Simulation summary

compound & space group & case & functional & remark & result \\
\hline
TaW4 & No. 12 & - & TPSS & doubtful: it includes the strain energy of another functional's geometry & ΔEf -0.06 eV/atom \\
HgCd7S6Te2 & No. 156 & - & HSE06 & - & calculated Eg^dir 0.403 eV \\
Sc3Al2BN6 & P3m1 & - & PET-OMAD-S (machine-learned potential) & - & ΔEf -1.29 eV/atom \\
LiCuO2 & No. 166 & - & MACE-MPA-0 (machine-learned potential) & not the ground state & average volume per atom 8.9 Å^3/atom \\
WO2 & - & 2D sheet & PBE & without LO-TO splitting & ω_max(Γ) 695 cm^-1 \\
Ag2CuSn & No. 187 & at 12 GPa & MS2 & - & density of states within about 0.2 eV of the Fermi energy 0.310 states/eV per atom \\
K3Cu3As2 & No. 166 & -1.5% biaxial strain in the (0001) plane & r2SCAN & - & lattice strain Δd/d0 of the (0001) planes 1.101 % \\
InAlPAs & No. 156 & +1% biaxial strain in the (0001) plane, other dimensions held & GFN1-xTB (tight binding) & without LO-TO splitting & ω_max(Γ) 399 cm^-1 \\